Computed values

Calculations on a surface W atom (bonded to 10 W, and to N of the adsorbate; 0.1 Å above the adsorbate-free surface's top heavy atom; one of 3 alike) beside intact adsorbed N2O on adsorbate-free W (110) facet (areal coverage of 0.88 per square nanometer) with r2SCAN ΔSCF on r2SCAN+rVV10 geometries (remark: its lab check passed, but had no case like this; at best metastable, as a reacted form is lower) yield a W 4f7/2 core-level binding energy relative to EF (calibrated against one experimental peak) of 31.29 eV, a binding energy offset of the tungsten 4f7/2 photoemission peak from the substrate's own peak of -0.10 eV, a W 4f7/2 BE shift from the substrate line (initial-state part only) of 0.07 eV and a ΔBE_final(W 4f7/2) vs. substrate peak of -0.17 eV. Calculations on an O vacancy with 2 N in place of 2 O beside it near the interface of amorphous Al2O3 on amorphous InGaZn4O7 (0.1 Å into the amorphous Al2O3 from interface 1) with hybrid DFT (HSE06) (remark: one site in one model; a metastable level; involves a charge at which two N have bonded as N2 or its anion; the defect moves or rebonds away from this site; includes a wider rearrangement of the stack; this method missed its lab check) yield a Fermi level above the amorphous InGaZn4O7 VBM at which charge states +3 and +2 have equal formation energy of 1.99 eV. With HSE06 ΔSCF on r2SCAN+rVV10 geometries, we obtain for an O atom (in C5H7O2; bonded to C, and to 2 La of the surface) of reacted acetylacetone (enol) (split into C5H7O2 (on La) and H (on O)) on La2O3(0001) (hexagonal, hydroxylated, 10.0 OH/nm²) (areal coverage of 0.83 per square nanometer) (remark: its lab check passed, but had no case like this; one of several forms of this termination; the surface is metastable, as it has a lower form; the substrate's O line converged slowly; other products may be lower; a little less sure, as it converged slowly) a binding energy offset of the oxygen 1s photoemission peak from the substrate's own peak of 3.27 eV. Calculations on SiH3SiH2 adsorbed on Rh(111) precovered with hexafluoroacetylacetonate at 1.3 per nm² (1.57 nm² cell, hfac: hexafluoroacetylacetonate) with rev-vdW-DF2 (remark: this method missed its lab check on clean surfaces) yield a formation energy referenced to gas-phase SiH4 and H2 of -2.64 eV. Calculations on adsorbed CH3CH2CH2CH on Co/Si-terminated CoSi2(110) with rev-vdW-DF2 yield an adsorbate net charge from Bader charge analysis of -1.17 e, a ΔΦ_ads at an area of 1.21 nm² per adsorbate of -0.38 eV and an ω_max of the adsorbate (harmonic) of 3007 cm-1. With PBEsol on HSE06 geometries, we obtain for C replacing N paired with C replacing N (C_N–C_N) in hexagonal boron nitride (at the measured lattice, charge -1, spin 1/2, about C2v symmetry, nucleus: N with 3 B at 1.41 to 1.45 Å, 2.58 Å from the atom with the most spin) a ¹⁴N isotropic hyperfine coupling constant of -1.18 MHz, a dipolar hyperfine coupling T of ¹⁴N (A∥ = A_iso + 2T) of -0.23 MHz, a ¹⁴N nuclear quadrupole coupling constant of 0.53 MHz and a local spin population from Voronoi analysis of -0.003 electrons. Calculations on the reaction Co(acac)2* → Co(CH3C(O)CHC(CH2)O)(acac)* + H* on Co/Si-terminated CoSi(100) precovered with 5.1 CH3 per nm² (1.56 nm² cell, acac: acetylacetonate) with harmonic transition-state theory on RPBE//rev-vdW-DF2 (remark: may be too fast, as any rise to the separated fragments isn't counted; the reactant is unbound in this method, so this means little) yield a log10 of the forward rate coefficient in s⁻¹ at 200 °C of -20.8, a log10 of the forward rate coefficient in s⁻¹ at 300 °C of -15.4 and a log10 of the forward rate coefficient in s⁻¹ at 400 °C of -11.6. With RPBE on rescaled r2SCAN geometries, we obtain for a free-standing 0.68 nm thick (11-20) film of Ru (space group P63/mmc) (5 atomic layers, with 5 F atoms/nm² adsorbed in an ordered layer on the top face) (remark: not checked against measurements) a fluorine adsorption energy ΔE_ads per adatom (referenced to ½ F2, negative if favorable, without zero-point correction) of -3.23 eV.